Computed values

We ran PET-OMAD-S (machine-learned potential) on MgTaIrZn (No. 216) and found that its longitudinal speed of sound in a polycrystal is 4.454 km/s, its transverse speed of sound in a polycrystal is 2.113 km/s and its elastic Debye temperature is 284.5 K. When Na2MgH4 (I4/mmm) is calculated with GGA-PBEsol, the bulk modulus is 32 GPa. When YInAl2N4 (No. 82) (under biaxial strain of +1.5% in the (001) plane) is calculated with GGA-PBEsol, the lowest optical phonon at the zone centre (negative if imaginary) is 168.0 cm⁻¹. We ran MACE-MPA-0 (machine-learned potential) on ScAu5Si (No. 123) and found that its lowest optical phonon at the zone centre (negative if imaginary) is 50.03 cm⁻¹. We ran r²SCAN+D3(BJ) on Cs2NaAlBr3F3 (No. 42) and found that its hole mass (harmonic mean over directions) is 1.017 m_e and its highest zone-centre vibration of the computed cell is 770.3 cm⁻¹. We ran HSE on Cu3AuN (No. 221) and found that its density of states within about 0.2 eV of the Fermi level is 0.298 states/eV per atom. When YFeB2O6 (No. 148) is calculated with HISS (remark: not the ground state), the net magnetic moment is 0.50 μB/atom. We ran PET-OMAD-S (machine-learned potential) on VWNbRu (No. 216) and found that its bulk modulus is 238 GPa.